Simulation summary

monoclinic Y2Co2AlSn3 (Cm, #8)
functional: DFT (r2SCAN)
electronic density of states N(E_F) with SO coupling: 0.29 per eV per atom

VW2B2 (P4/mbm)
functional: DFT (r2SCAN)
electronic density of states N(E_F) with SO coupling: 0.41 per eV per atom
cohesive energy per atom with spin-orbit coupling (SOC): 6.98 eV atom⁻¹

cubic Mg2RhIr (Fm-3m, #225)
functional: DFT (r2SCAN)
electronic density of states N(E_F) with SO coupling: 0.64 per eV per atom
cohesive energy per atom with spin-orbit coupling (SOC): 4.13 eV atom⁻¹

monoclinic Ca2Ir2In3Ge (Cm, #8)
functional: DFT (r2SCAN)
electronic density of states N(E_F) with SO coupling: 0.46 per eV per atom

Ta2MnPd8 (C2/m)
functional: DFT (r2SCAN)
electronic density of states N(E_F) with SO coupling: 0.54 per eV per atom

Ti6RhTe2 (P-62m)
functional: DFT (r2SCAN)
electronic density of states N(E_F) with SO coupling: 0.80 per eV per atom

tetragonal Hf5NbZn4 (P4/mmm, #123)
functional: DFT (r2SCAN)
electronic density of states N(E_F) with SO coupling: 0.67 per eV per atom
cohesive energy per atom with spin-orbit coupling (SOC): 4.41 eV atom⁻¹

triclinic Zn3Sn (P-1, #2)
functional: DFT (r2SCAN)
electronic density of states N(E_F) with SO coupling: 0.25 per eV per atom